Simulation summary

## HCO adsorbed on Ru(0001) precovered with 3.1 Me-amd per nm², 1.59 nm² cell, Me-amd: N,N'-dimethylacetamidinate
rev-vdW-DF2 results
remark: this method missed its lab check on clean surfaces; an adsorbed state may be short-lived; the clean surface's cell may differ in width
change in adsorption energy from the clean surface (positive if weaker): 0.23 eV

## HfSiO4 in I41/amd, Zn on Hf's site, net spin 2 μB at charge +2 and 1 μB at charge +1
DFT-HSE06 results
remark: the same atoms are lower as another defect; from an extrapolated curve; such values missed their lab check
relaxation energy (charge +2, from the geometry of charge +1): 0.86 eV
Huang Rhys factor (charge +2, from the geometry of charge +1): 23

## extra germanium atom in phosphosilicate glass with a 1:8 P-to-Si ratio, charge state 0, averaged over the lowest-energy site in each cell
r²SCAN+rVV10 on r²SCAN geometries results
remark: not checked against measurements; the glass is a bond-switching model
solution energy (against bulk Ge): 1.52 eV
solution energy (against a free Ge atom): -2.53 eV

## bare wurtzite ZnO(10-10), ordered monolayer of the sulfonic acid C18H38O3S (R-SO3H → RSO3* + H*, R = octadecyl, H* on a surface anion), 2.98 molecules per nm², 1 per cell
rev-vdW-DF2 results
remark: not checked against measurements
reaction energy per molecule (from the uncoated surface and the gas, negative if favourable): -4.11 eV
reaction energy per area (from the uncoated surface and the gas, negative if favourable): -12.2 eV/nm²

## amorphous In-Zn oxide (In:Zn = 1:5), In atom (bonded to 5 O and 1 H; to 6 O without the defect; 2.27 Å from the defect) at an O vacancy holding one H (charge -1; as H on metal; the missing O was bonded to 1 In and 3 Zn; nearest metals Zn at 1.9 Å, Zn at 2.0 Å, Zn at 2.1 Å, In at 2.6 Å and Zn at 3.1 Å)
DFT-r2SCAN results
remark: such values missed their lab check, which had only other elements; a learned potential made the glass; metals trap two of the electrons, and in HSE06 such forms are almost never as stable as charge +1
quadrupole coupling C_Q of ¹¹⁵In: 219 MHz
field-gradient asymmetry η: 0.62

## Mo replacing Al at the (112)[1-10] STGB in θ-CuAl<sub>2</sub>, one solute per 0.83 nm² of boundary area
DFT-PBEsol results
remark: not checked against measurements
segregation energy from a substitutional site in bulk CuAl2 (negative if bound) (most stable site): -0.76 eV

## homogeneous gas reaction in which In(CH<sub>3</sub>)<sub>3</sub> and TiCl<sub>4</sub> swap ligands to yield In(CH<sub>3</sub>)<sub>2</sub>Cl and Ti(CH<sub>3</sub>)Cl<sub>3</sub>
ωB97X-D3(BJ) results
In-C distance (reacting bond in the first reactant): 2.15 Å
In-C Mayer bond order (reacting bond in the first reactant): 1.03
Hirshfeld charge on the In in the first reactant: 0.60 e
Ti-Cl distance (reacting bond in the second reactant): 2.16 Å
Ti-Cl Mayer bond order (reacting bond in the second reactant): 1.20
Hirshfeld charge on the Ti in the second reactant: 0.42 e

## gallium arsenide (GaAs), Fe interstitial, charge +2, spin 2, about C3v symmetry, nucleus: As with 4 Ga at 2.43 to 2.46 Å, 4.7 Å from the atom with the most spin, mean of 3 alike
DD-PBE0 on HSE06 geometries results
quadrupole coupling eQVzz/h of ⁷⁵As: 18.4 MHz
net spin on the atom (in its Voronoi cell): 0.012 electrons

## initially clean Mo(110) with 4.8 F atoms added per nm², recoil ejection of MoF from the surface, whole MoF group kicked away from the surface along its normal, ligands shared with neighbours included, 10 Mo-Mo, 1 Mo-F and 2 F-Mo surface bonds, Mo 1.37 Å below the topmost atom, 0.84 nm² slab cell at 0 K
r²SCAN+rVV10 on r²SCAN geometries results
remark: the same calculation in r2SCAN missed its lab check on differences between elements' cohesive energies
frozen-atom removal energy (to take neutral MoF far away with every atom frozen): 9.02 eV

## amorphous In-Ga oxide (In:Ga = 1:1), O atom (bonded to 3 In and 1 Ga; to 2 In and 1 Ga without the defect; 2.96 Å from the defect) at interstitial H (charge -1; as H on metal; nearest metals Ga at 1.8 Å, In at 1.9 Å, In at 3.0 Å, In at 3.6 Å and In at 3.7 Å)
LAK on r²SCAN geometries results
remark: such values missed their lab check; a learned potential made the glass; usually not the lowest form at this charge; includes a lasting rearrangement of the glass
quadrupole coupling C_Q of ¹⁷O: 2.85 MHz

## reaction CoCp(CO)2* → Co(CO)2* + (Cp)* on Si-terminated CoSi2(111) precovered with 6.1 I per nm², cell cross-section 1.49 nm^2
harmonic transition-state theory on r²SCAN+rVV10//rev-vdW-DF2 results
remark: the same calculation in rev-vdW-DF2 missed its lab check on clean surfaces' barriers; the layer rearranges into a higher form than its reference, and a lower one may exist; the search may have missed a lower arrangement of the layer; a lower path may have been missed; only an estimate, as no saddle converged; may be too fast, as any rise to the separated fragments isn't counted; DFT didn't follow the whole path
log10 of the forward rate constant in s⁻¹ (200 °C): -4.4
log10 of the forward rate constant in s⁻¹ (300 °C): -1.6
log10 of the forward rate constant in s⁻¹ (400 °C): 0.3
log10 of the reaction probability per collision from the gas (300 °C, if the layer doesn't block it): -13.9

## uncovered (111) face of aluminum, C atom (bonded to 3 H and C; one of 4 alike) of intact adsorbed Si(OEt)4, adsorbate coverage of 0.91 per nm²
r²SCAN on r²SCAN+rVV10 geometries results
Bader charge of C (ground state): 0.00 e
range of the initial-state C 1s shifts over the like atoms (highest less lowest): 0.10 eV

## alpha-Al<sub>2</sub>O<sub>3</sub> in R-3c, W interstitial, net magnetization 1 μB (q = -1), 0 μB (q = -2)
DFT-r2SCAN results
remark: one charge is never the lowest (negative U); such values missed their lab check
relaxation energy (charge -1, from the geometry of charge -2): 1.08 eV
Huang Rhys factor (charge -1, from the geometry of charge -2): 16
effective phonon energy (charge -1, along the -1/-2 configuration coordinate): 57 meV
relaxation energy (charge -2, from the geometry of charge -1): 1.06 eV
Huang Rhys factor (charge -2, from the geometry of charge -1): 16
effective phonon energy (charge -2, along the -1/-2 configuration coordinate): 56 meV

## a-In–Ga–Zn–O with cation ratio In:Ga:Zn = 3:2:1, O atom (bonded to 3 In; 3.96 Å from the defect) at interstitial H (charge -1; as H on metal; nearest metals Ga at 1.5 Å, In at 2.3 Å, Ga at 3.4 Å, Ga at 3.7 Å and Zn at 3.8 Å)
DFT-r2SCAN results
remark: such values missed their lab check; a learned potential made the glass; usually not the lowest form at this charge; includes a lasting rearrangement of the glass
quadrupole coupling C_Q of ¹⁷O: 6.38 MHz
field-gradient asymmetry η: 0.12

## perovskite SrHfO<sub>3</sub> with 1 In_Hf and 1 Nb_Hf substitutions in 8 formula units, most stable configuration found, fully relaxed (zero stress), space group P-1, a ≤ b ≤ c in pseudocubic setting, single domain, clamped, 0 K
DFT-PBEsol results
remark: the same calculation in r2SCAN+rVV10 missed its lab check
mean static permittivity: 35.2
static permittivity along a: 39.4
static permittivity along b: 37.1
static permittivity along c: 29.0

## amorphous La2Si2O7, one H2 molecule, at one cell's bottleneck, in a ring of 3 La, 2 Si and 5 O atoms, centred 1.97 Å from the nearest atom of the undisturbed glass, closest contact H to O 1.99 Å, at the transition state
r²SCAN+rVV10 results
remark: a learned potential made the glass; bonds of the glass change; the barrier is only a lower bound for its path; a lower path may be missing
Bader charge of the molecule: -0.02 e
bond length in the molecule: 0.763 Å
largest displacement of an atom of the glass: 1.02 Å
strain energy of the glass: 0.89 eV

## an O vacancy near the interface of amorphous La2O3 on amorphous SiO2, 6.0 Å into the amorphous SiO2 from interface 1, at a site bonded to 2 Si
DFT-HSE06 results
remark: one site in one model; one charge is only metastable; this method missed its lab check
transition level above valence band of amorphous SiO2 (0/-1): 8.28 eV
transition level below conduction band of amorphous SiO2 (0/-1): -0.81 eV
transition level above valence band of amorphous La2O3 (0/-2): 5.30 eV
transition level below conduction band of amorphous La2O3 (0/-2): -0.58 eV
transition level above valence band of amorphous SiO2 (0/-2): 7.30 eV
transition level below conduction band of amorphous SiO2 (0/-2): 0.18 eV

## CdTe:Cu (F-43m, N_Cu = 4.5×10²⁰ cm⁻³, 3.12% of Cd sites), neutral dopant repeated periodically, cell clamped at the dopant-free r2SCAN+rVV10 lattice, SO coupling ignored
LAK on r²SCAN geometries results
remark: not checked against measurements
share of the conduction band edge on Cu: 1.0 %
spin splitting of the conduction band edge (minority minus majority): 0.000 eV

## reaction Zr(N(CH3)2)3Cp(g) + 4 Al(C2H5)3(g) → ZrAl3(s) + Al(C2H5)2Cp(g) + 3 CH3NCH2(g) + 10 C2H4(g) + 13/2 H2(g)
RPBE//rev-vdW-DF2 results
remark: this method missed its lab check, putting depositions too far uphill
electronic reaction energy: 10.78 eV
reaction free energy with each gas at 1 bar (200 °C): -0.80 eV
reaction free energy with each gas at 1 bar (300 °C): -2.82 eV
reaction free energy with each gas at 1 bar (400 °C): -4.82 eV

## second transition state in the aqueous cleavage of the Si-O bond of Si(CH2OH)(OH)2-OSiH3 (a cluster model of a low-k film or a silane's monolayer) by HF with H3O⁺, 3 further explicit waters, etchant at 1 mol/L, its parts already together, associative path; at this point: H transfer
ωB97M-V/SMD//B3LYP-D4 results
Si-O Wiberg bond order (bond to the leaving group): 0.43
intrinsic atomic orbital charge on the central Si: 1.81 e
intrinsic atomic orbital charge on the leaving O: -0.92 e

## ferroelectric orthorhombic HfO<sub>2</sub>, Si–Sr defect pair (Si<sub>Hf</sub>–Sr<sub>Hf</sub>), C1 geometry, q = -2
PBEsol at r²SCAN's lattice results
mean distance from Si to 4 O neighbours (for the defect's Si): 1.695 Å

## α-cristobalite SiO2(101) with 4.9 single silanols per nm², band of the O-H stretch of OH bonded to Si (one mode per cell) at the reacting site after the step O-SiMe3* + AlCl3 → O-AlCl2* + SiMe3Cl (earlier: SiMe3(NMe2) binds at O-H and loses NMe2 as HNMe2), 1.6 nm² cell
DFT-PBEsol results
remark: not checked against measurements; the product may have lower forms
infrared intensity (per cell, field normal to the surface): 7.0 km/mol

## nickel germanide (NiGe) in Pnma, MnP structure with b < a < c, under uniaxial tensile stress in the [010] direction
DFT-PBEsol results
remark: the same calculation in r2SCAN missed its lab check
ideal tensile strength (first peak of the true stress): 13.6 GPa

## the aqueous cleavage of the Ti-O bond of Ti(OH)3-OTi(OH)3 (a cluster model of TiO2) by H2PO4⁻, 3 further explicit waters, etchant at 1 mol/L, a path on which the metal first binds the new group
ωB97M-V/C-PCM//B3LYP-D4 results
remark: this method missed its lab check; the metal has fewer neighbors than in many solids, so may react far more easily than its film; the metal may hold too few waters; ωB97M-V's barriers on metals are below measured ones; forms with a further bridge, which can be much lower, were left out
Gibbs energy barrier at 25 °C (largest rise from the reactants or any minimum reached first, even off the path): 59.6 kJ/mol
log10 of the Eyring rate per bond in s⁻¹ (25 °C, 1 mol/L of etchant): 2.4